Simulation summary

Within DFT-r2SCAN, bismuth substituting for cadmium (BiCd) in trigonal CdHg2ZnS4 (P3m1) (1 in 4) is found to have a unit-cell parameter a of 4.104 angstrom, a unit-cell edge length c of 13.68 angstrom, a doped-site bond distance d_avg, averaged over the 4 nearest neighbours of 2.708 angstrom and a relative change in mean atomic volume of 3.095 %. Within HSE12s, triclinic Au2GeBi2 (010) (P-1) (12.0 Å film) is found to have a calculated energy band gap of 0.0 eV. Within HSE03+SOC, rhombohedral YScO3 (10-11) (R-3) (13.6 Å film) (remark: doubtful: it includes the strain energy of another functional's geometry) is found to have a surface energy per unit area of 1.7 J m-2. Within DFT-HSE06, lithium substituting for silicon (LiSi) (site 2 of 3) in beta′-Mg9Si5 (1 in 10) is found to have an average DOS within approximately ±0.4 eV of the Fermi level of 0.185 states/eV per atom.